Relaxed structures from a DFT study of O on Si's site at the 30° Shockley partial in Si (Fd-3m)

They can include metastable forms and reference structures, such as a clean host or a free molecule. Learned potentials proposed many of the starting structures, and made any amorphous part.

The defect in the dipole's cell (OSi575), relaxed in r2SCAN:
576
Lattice="20.5541 -18.8822 0.9265 19.5229 18.8822 -0.7957 0 0 15.3992" pbc="T T T"
Si 11.985 6.646 -0.264
Si 11.995 9.025 -0.307
Si 27.566 9.826 -0.27
Si 25.373 6.687 -0.171
Si 25.358 9.031 -0.182
Si 14.235 9.805 -0.196
Si 14.263 12.171 -0.174
Si 16.549 3.531 -0.081
Si 23.216 3.535 -0.07
Si 16.499 5.887 -0.147
Si 23.167 5.887 -0.124
Si 18.724 6.667 -0.12
Si 18.707 9.023 -0.136
Si 20.93 9.807 -0.134
Si 20.94 12.163 -0.106
Si 23.159 12.95 -0.133
Si 16.504 12.95 -0.113
Si 23.195 15.306 -0.067
Si 21.01 2.742 -0.042
Si 16.564 15.31 -0.042
Si 18.804 16.105 -0.019
Si 12.379 -0.411 0.142
Si 18.904 -0.399 0.088
Si 14.551 0.389 0.072
Si 21.104 0.388 0.07
Si 12.423 -2.779 0.267
Si 25.74 -2.748 0.271
Si 28.091 -6.669 0.422
Si 10.289 -6.035 0.432
Si 10.284 -3.727 0.435
Si 30.369 -3.537 0.527
Si 8.049 -6.725 0.552
Si 30.343 -5.904 0.551
Si 5.878 -2.773 0.669
Si 32.617 -2.736 0.84
Si 5.953 -0.392 0.846
Si 3.788 0.41 0.936
Si 39.548 -0.408 1.059
Si 37.355 0.394 1.106
Si 4.062 2.764 1.161
Si 6.331 3.529 1.244
Si 32.811 -0.384 1.26
Si 6.375 5.894 1.323
Si 33.108 3.603 1.417
Si 33.129 5.942 1.467
Si 8.624 6.645 1.525
Si 30.901 2.86 1.626
Si 28.7 6.707 1.591
Si 28.688 9.048 1.621
Si 10.882 9.816 1.603
Si 9.186 -0.624 1.717
Si 28.814 -0.39 1.739
Si 10.949 2.694 1.684
Si 13.136 5.878 1.689
Si 26.504 5.888 1.727
Si 15.359 9.026 1.743
Si 13.173 3.515 1.768
Si 26.543 3.53 1.781
Si 19.84 5.881 1.815
Si 15.367 6.665 1.764
Si 22.056 6.666 1.803
Si 22.036 9.018 1.788
Si 17.59 9.807 1.787
Si 24.251 9.804 1.753
Si 17.609 12.167 1.815
Si 24.253 12.152 1.776
Si 19.838 12.952 1.829
Si 17.676 2.742 1.868
Si 24.34 2.746 1.852
Si 19.893 3.526 1.874
Si 19.89 15.31 1.899
Si 22.114 16.107 1.882
Si 15.594 -0.401 2.047
Si 22.254 -0.403 1.987
Si 11.246 0.367 2.039
Si 17.798 0.39 2.012
Si 24.451 0.395 1.959
Si 17.959 -16.119 2.084
Si 20.185 -15.321 2.072
Si 20.237 -12.964 2.147
Si 20.175 -3.538 2.12
Si 15.725 -2.755 2.132
Si 22.391 -2.755 2.129
Si 15.818 -12.161 2.196
Si 22.467 -12.179 2.167
Si 15.82 -9.811 2.225
Si 22.485 -9.819 2.199
Si 18.036 -9.028 2.191
Si 24.718 -9.04 2.25
Si 18.014 -6.675 2.181
Si 24.708 -6.678 2.23
Si 13.57 -5.908 2.241
Si 20.231 -5.892 2.175
Si 13.527 -3.554 2.193
Si 26.903 -3.524 2.23
Si 30.861 0.593 2.211
Si 11.386 -9.069 2.341
Si 26.939 -5.888 2.313
Si 9.171 -2.884 2.327
Si 29.126 -2.694 2.303
Si 29.201 -9.856 2.414
Si 11.375 -6.73 2.367
Si 31.465 -6.694 2.504
Si 6.942 -5.955 2.496
Si 6.962 -3.616 2.544
Si 33.707 -5.916 2.671
Si 33.757 -3.551 2.746
Si 7.256 0.366 2.696
Si 36.02 -2.778 2.819
Si 2.719 -0.406 2.854
Si 0.528 0.399 2.901
Si 36.285 -0.42 3.026
Si 34.119 0.381 3.104
Si 7.476 2.706 3.152
Si 34.194 2.761 3.291
Si 32.025 6.714 3.412
Si 9.746 3.432 3.541
Si 29.788 3.711 3.515
Si 9.752 5.824 3.485
Si 29.786 6.02 3.528
Si 11.989 6.641 3.591
Si 11.996 9.019 3.555
Si 27.581 9.809 3.574
Si 27.712 0.38 3.743
Si 14.317 2.735 3.734
Si 27.655 2.75 3.696
Si 16.494 5.881 3.706
Si 23.181 5.882 3.723
Si 18.72 6.664 3.732
Si 25.395 6.664 3.666
Si 18.706 9.022 3.714
Si 25.37 9.017 3.66
Si 14.233 9.808 3.658
Si 20.93 9.807 3.717
Si 14.258 12.177 3.683
Si 20.946 12.165 3.743
Si 16.499 12.951 3.744
Si 23.167 12.953 3.716
Si 21.025 2.74 3.805
Si 16.543 3.524 3.773
Si 23.232 3.528 3.778
Si 16.554 15.311 3.818
Si 23.216 15.31 3.779
Si 18.792 16.106 3.838
Si 18.953 -0.397 3.929
Si 25.534 -0.398 3.907
Si 21.156 0.387 3.912
Si 21.273 -16.115 3.99
Si 16.879 -15.316 4.033
Si 23.516 -15.321 4.019
Si 19.056 -2.751 4.035
Si 12.226 -0.43 4.05
Si 14.439 0.385 3.955
Si 16.914 -12.96 4.103
Si 23.574 -12.961 4.095
Si 19.134 -12.173 4.081
Si 19.144 -9.816 4.113
Si 21.368 -9.033 4.121
Si 21.35 -6.677 4.108
Si 16.903 -5.893 4.107
Si 23.576 -5.898 4.14
Si 16.849 -3.541 4.057
Si 23.526 -3.542 4.075
Si 12.416 -2.776 4.124
Si 25.746 -2.746 4.117
Si 25.817 -12.186 4.164
Si 12.507 -9.837 4.237
Si 25.843 -9.818 4.189
Si 14.712 -9.031 4.16
Si 14.693 -6.681 4.155
Si 28.083 -9.037 4.309
Si 28.093 -6.656 4.264
Si 10.245 -5.917 4.289
Si 10.226 -3.555 4.299
Si 30.34 -3.439 4.302
Si 8.046 -6.727 4.401
Si 30.33 -5.834 4.364
Si 5.919 -2.791 4.511
Si 6.132 -0.429 4.634
Si 32.631 -2.735 4.657
Si 3.925 0.393 4.74
Si 30.912 0.594 4.684
Si 39.499 -0.407 4.946
Si 32.977 -0.401 4.998
Si 37.309 0.396 5.002
Si 4.082 2.757 5
Si 6.345 3.522 5.077
Si 33.127 3.608 5.238
Si 6.384 5.891 5.164
Si 30.926 2.852 5.342
Si 33.136 5.946 5.313
Si 8.63 6.65 5.37
Si 10.872 9.851 5.443
Si 10.92 2.68 5.549
Si 13.127 5.865 5.545
Si 28.693 6.726 5.488
Si 28.686 9.061 5.494
Si 13.157 3.498 5.623
Si 26.548 3.526 5.633
Si 26.504 5.885 5.588
Si 15.361 6.658 5.614
Si 22.062 6.663 5.647
Si 15.357 9.021 5.591
Si 22.038 9.015 5.636
Si 17.59 9.803 5.636
Si 24.254 9.794 5.595
Si 24.251 12.143 5.626
Si 28.966 -0.356 5.693
Si 17.685 2.743 5.714
Si 24.346 2.743 5.71
Si 19.901 3.526 5.72
Si 19.846 5.88 5.661
Si 17.613 12.163 5.662
Si 19.842 12.952 5.676
Si 19.898 15.31 5.742
Si 22.125 16.11 5.722
Si 17.831 0.391 5.835
Si 24.463 0.391 5.838
Si 17.953 -16.116 5.944
Si 20.181 -15.317 5.929
Si 15.634 -0.402 5.853
Si 22.262 -0.402 5.862
Si 20.235 -12.96 6
Si 15.824 -12.157 6.042
Si 22.465 -12.172 6.02
Si 22.487 -9.812 6.05
Si 18.038 -9.026 6.043
Si 18.015 -6.673 6.035
Si 20.233 -5.89 6.028
Si 13.535 -3.557 6.042
Si 20.179 -3.536 5.973
Si 15.733 -2.755 5.974
Si 22.397 -2.754 5.983
Si 11.087 0.348 5.989
Si 15.822 -9.808 6.076
Si 24.721 -9.031 6.102
Si 24.717 -6.668 6.08
Si 13.576 -5.909 6.084
Si 26.921 -3.506 6.079
Si 11.388 -9.069 6.167
Si 11.379 -6.732 6.169
Si 26.951 -5.874 6.16
Si 29.156 -2.681 6.156
Si 29.201 -9.848 6.261
Si 31.441 -6.642 6.337
Si 6.937 -5.96 6.35
Si 9.143 -2.874 6.304
Si 6.944 -3.623 6.422
Si 33.693 -5.899 6.523
Si 33.734 -3.533 6.6
Si 7.09 0.395 6.65
Si 35.997 -2.767 6.673
Si 2.78 -0.403 6.652
Si 0.588 0.4 6.713
Si 36.17 -0.402 6.909
Si 9.14 -0.622 6.96
Si 33.97 0.423 6.995
Si 7.447 2.726 7.022
Si 34.159 2.785 7.148
Si 29.84 3.559 7.339
Si 9.744 5.833 7.337
Si 32.029 6.716 7.26
Si 9.731 3.444 7.396
Si 29.826 5.916 7.365
Si 11.982 6.654 7.436
Si 11.99 9.036 7.393
Si 27.567 9.825 7.427
Si 25.386 6.666 7.517
Si 25.364 9.016 7.51
Si 14.233 9.809 7.502
Si 14.259 12.176 7.522
Si 14.331 2.734 7.579
Si 27.66 2.756 7.563
Si 16.55 3.531 7.618
Si 23.229 3.529 7.628
Si 16.5 5.887 7.553
Si 23.175 5.881 7.574
Si 18.725 6.667 7.578
Si 18.708 9.023 7.563
Si 20.931 9.807 7.565
Si 20.941 12.163 7.594
Si 16.502 12.952 7.585
Si 23.16 12.95 7.564
Si 23.195 15.306 7.631
Si 25.643 -0.392 7.75
Si 27.854 0.412 7.72
Si 21.022 2.739 7.657
Si 16.562 15.312 7.655
Si 18.804 16.107 7.68
Si 21.289 -16.114 7.833
Si 12.377 -0.412 7.841
Si 18.929 -0.398 7.79
Si 14.548 0.387 7.771
Si 21.14 0.385 7.773
Si 16.861 -15.316 7.888
Si 23.529 -15.321 7.859
Si 23.581 -12.961 7.939
Si 19.132 -12.172 7.933
Si 16.845 -3.536 7.909
Si 23.54 -3.532 7.927
Si 19.056 -2.751 7.887
Si 16.909 -12.958 7.955
Si 25.824 -12.189 8.009
Si 19.147 -9.815 7.963
Si 25.846 -9.819 8.037
Si 14.708 -9.032 8.011
Si 21.371 -9.03 7.972
Si 14.684 -6.682 8.007
Si 21.359 -6.672 7.958
Si 16.896 -5.891 7.959
Si 23.585 -5.89 7.99
Si 12.422 -2.779 7.966
Si 25.767 -2.741 7.972
Si 12.494 -9.819 8.088
Si 28.09 -6.649 8.118
Si 10.289 -6.036 8.132
Si 10.284 -3.727 8.134
Si 28.084 -9.032 8.159
Si 30.321 -5.814 8.227
Si 30.324 -3.414 8.182
Si 8.048 -6.726 8.25
Si 5.878 -2.773 8.368
Si 32.608 -2.72 8.525
Si 5.951 -0.392 8.546
Si 3.787 0.411 8.637
Si 39.556 -0.407 8.757
Si 37.366 0.398 8.802
Si 32.864 -0.379 8.922
Si 4.063 2.766 8.861
Si 6.331 3.533 8.944
Si 6.376 5.898 9.022
Si 33.118 3.614 9.117
Si 33.137 5.952 9.167
Si 8.625 6.653 9.224
Si 30.898 2.912 9.305
Si 28.7 6.72 9.295
Si 28.688 9.057 9.323
Si 10.874 9.851 9.292
Si 9.184 -0.625 9.416
Si 10.948 2.694 9.383
Si 13.135 5.88 9.385
Si 26.505 5.901 9.435
Si 15.357 9.029 9.44
Si 24.253 9.802 9.442
Si 13.172 3.516 9.465
Si 26.545 3.548 9.485
Si 19.841 5.881 9.511
Si 15.367 6.667 9.462
Si 22.058 6.665 9.498
Si 22.038 9.018 9.485
Si 17.59 9.809 9.485
Si 17.608 12.168 9.513
Si 24.254 12.15 9.47
Si 19.837 12.953 9.527
Si 17.678 2.743 9.565
Si 24.35 2.749 9.557
Si 19.895 3.526 9.568
Si 19.888 15.311 9.598
Si 22.114 16.107 9.58
Si 15.595 -0.402 9.742
Si 22.296 -0.397 9.697
Si 11.244 0.367 9.738
Si 17.799 0.39 9.703
Si 24.51 0.399 9.663
Si 17.964 -16.116 9.784
Si 20.189 -15.318 9.772
Si 20.24 -12.96 9.847
Si 20.188 -3.532 9.822
Si 15.726 -2.755 9.83
Si 22.41 -2.75 9.834
Si 28.842 -0.329 9.849
Si 30.943 0.647 9.83
Si 15.825 -12.154 9.896
Si 22.47 -12.175 9.867
Si 15.824 -9.805 9.925
Si 22.489 -9.814 9.899
Si 18.041 -9.023 9.891
Si 18.02 -6.67 9.881
Si 24.715 -6.669 9.934
Si 13.571 -5.906 9.941
Si 20.238 -5.887 9.875
Si 13.527 -3.553 9.892
Si 26.917 -3.508 9.944
Si 11.388 -9.065 10.042
Si 24.722 -9.033 9.951
Si 26.947 -5.875 10.017
Si 9.17 -2.884 10.026
Si 29.201 -9.845 10.112
Si 11.376 -6.727 10.067
Si 29.138 -2.672 10.062
Si 31.447 -6.644 10.185
Si 6.943 -5.956 10.195
Si 6.962 -3.618 10.243
Si 33.702 -5.907 10.364
Si 33.752 -3.544 10.434
Si 7.255 0.366 10.396
Si 36.018 -2.775 10.514
Si 2.716 -0.405 10.555
Si 0.526 0.4 10.605
Si 36.3 -0.421 10.72
Si 34.132 0.375 10.8
Si 7.476 2.707 10.851
Si 34.195 2.755 10.991
Si 32.032 6.721 11.114
Si 9.746 3.434 11.239
Si 29.788 3.732 11.219
Si 9.752 5.826 11.182
Si 29.792 6.037 11.231
Si 11.993 9.028 11.239
Si 11.988 6.648 11.283
Si 27.582 9.811 11.278
Si 14.316 2.736 11.431
Si 27.64 2.827 11.436
Si 16.494 5.883 11.402
Si 23.178 5.887 11.421
Si 18.72 6.665 11.428
Si 25.384 6.689 11.361
Si 18.706 9.023 11.411
Si 25.364 9.034 11.357
Si 14.232 9.812 11.354
Si 20.93 9.808 11.414
Si 14.255 12.181 11.378
Si 20.945 12.165 11.441
Si 16.497 12.953 11.441
Si 23.168 12.951 11.413
Si 21.021 2.744 11.503
Si 16.542 3.525 11.469
Si 23.228 3.533 11.476
Si 16.551 15.312 11.516
Si 23.216 15.309 11.476
Si 18.79 16.106 11.537
Si 18.945 -0.397 11.618
Si 21.145 0.391 11.596
Si 21.274 -16.114 11.69
Si 16.878 -15.317 11.731
Si 23.517 -15.32 11.719
Si 19.056 -2.75 11.731
Si 12.225 -0.429 11.747
Si 25.561 -0.373 11.653
Si 14.438 0.386 11.65
Si 16.916 -12.96 11.802
Si 23.576 -12.96 11.795
Si 19.136 -12.171 11.781
Si 19.147 -9.814 11.813
Si 21.372 -9.029 11.821
Si 21.357 -6.671 11.81
Si 16.904 -5.892 11.806
Si 23.585 -5.888 11.844
Si 16.849 -3.54 11.755
Si 23.545 -3.529 11.786
Si 12.416 -2.775 11.823
Si 25.771 -2.725 11.836
Si 27.714 0.506 11.848
Si 25.818 -12.183 11.864
Si 12.511 -9.831 11.938
Si 25.846 -9.815 11.889
Si 14.715 -9.027 11.86
Si 14.694 -6.679 11.854
Si 28.086 -9.031 12.011
Si 28.098 -6.646 11.969
Si 10.245 -5.915 11.989
Si 10.225 -3.554 11.998
Si 30.348 -3.414 12.048
Si 8.046 -6.725 12.103
Si 30.333 -5.819 12.083
Si 5.919 -2.792 12.211
Si 31.046 0.658 12.195
Si 6.131 -0.429 12.334
Si 32.644 -2.75 12.361
Si 3.923 0.392 12.441
Si 39.492 -0.407 12.65
Si 33 -0.426 12.701
Si 37.298 0.395 12.709
Si 4.082 2.756 12.7
Si 6.345 3.52 12.777
Si 33.12 3.594 12.936
Si 6.384 5.889 12.863
Si 30.911 2.839 13.038
Si 33.134 5.937 13.013
Si 8.63 6.646 13.068
Si 10.878 9.836 13.139
Si 10.921 2.68 13.248
Si 13.126 5.868 13.239
Si 28.694 6.725 13.195
Si 28.688 9.061 13.199
Si 13.158 3.5 13.319
Si 26.513 3.606 13.342
Si 26.483 5.942 13.293
Si 15.361 6.659 13.312
Si 22.058 6.666 13.346
Si 15.356 9.022 13.288
Si 22.036 9.018 13.335
Si 17.59 9.803 13.334
Si 24.251 9.801 13.297
Si 24.249 12.148 13.327
Si 17.681 2.745 13.412
Si 24.332 2.752 13.412
Si 19.896 3.529 13.417
Si 19.842 5.883 13.359
Si 17.612 12.163 13.36
Si 19.842 12.951 13.374
Si 19.896 15.309 13.441
Si 22.124 16.107 13.421
Si 15.629 -0.401 13.549
O 28.151 0.164 13.455
Si 17.824 0.392 13.527
Si 24.39 0.392 13.531
Si 17.95 -16.118 13.643
Si 20.179 -15.319 13.629
Si 22.208 -0.402 13.555
Si 20.234 -12.961 13.699
Si 15.822 -12.162 13.741
Si 22.465 -12.172 13.72
Si 22.488 -9.812 13.75
Si 18.036 -9.029 13.742
Si 18.012 -6.675 13.734
Si 20.229 -5.893 13.726
Si 13.534 -3.556 13.741
Si 20.172 -3.539 13.67
Si 15.731 -2.754 13.672
Si 22.386 -2.753 13.68
Si 11.09 0.348 13.688
Si 15.82 -9.812 13.775
Si 24.723 -9.031 13.802
Si 24.72 -6.666 13.783
Si 13.576 -5.908 13.783
Si 26.938 -3.491 13.801
Si 11.389 -9.066 13.867
Si 11.38 -6.73 13.869
Si 26.958 -5.87 13.868
Si 29.202 -9.852 13.96
Si 31.451 -6.666 14.035
Si 9.144 -2.874 14.004
Si 29.211 -2.829 13.98
Si 6.936 -5.959 14.051
Si 6.944 -3.622 14.122
Si 33.696 -5.907 14.227
Si 33.741 -3.541 14.308
Si 7.092 0.394 14.349
Si 35.999 -2.769 14.376
Si 2.777 -0.405 14.352
Si 0.584 0.398 14.415
Si 36.146 -0.403 14.618
Si 9.142 -0.621 14.66
Si 33.934 0.415 14.721
Si 7.447 2.725 14.722
Si 34.15 2.776 14.85
Si 9.745 5.83 15.036
Si 32.025 6.708 14.959
Si 27.697 0.427 15.063
Si 9.732 3.442 15.095
Si 29.839 3.518 15.053
Si 29.827 5.888 15.065
Si 27.636 2.773 15.228
Si 14.33 2.736 15.279
Si 25.547 -0.405 15.436
Si 21.286 -16.116 15.533
Si 16.855 -15.322 15.586
Si 23.527 -15.324 15.559
Si 23.579 -12.965 15.639
Si 19.128 -12.177 15.632
Si 16.839 -3.539 15.607
Si 23.521 -3.543 15.623
Si 19.047 -2.752 15.584
Si 16.905 -12.964 15.655
Si 25.821 -12.196 15.708
Si 19.143 -9.82 15.663
Si 25.844 -9.827 15.737
Si 14.705 -9.038 15.71
Si 21.367 -9.035 15.671
Si 14.681 -6.687 15.706
Si 21.351 -6.679 15.657
Si 16.892 -5.894 15.658
Si 23.576 -5.898 15.689
Si 12.491 -9.826 15.786
Si 28.082 -9.048 15.859
